Compound & Case & Functional & Remark & Stable charge with the Fermi level at the VBM of amorphous InGa3Zn2O8 [e] & Stable charge with the Fermi level at the CBM of amorphous InGa3Zn2O8 [e] \\
\hline
defect complex V_O + 2 F near the heterointerface of an amorphous HfO2 film on amorphous InGa3Zn2O8 & 2.0 Å into the amorphous HfO2 from interface 1 & DFT-HSE06 & one site in one model; shallow levels aren't counted; includes a wider rearrangement of the stack & 2 & 0.00 \\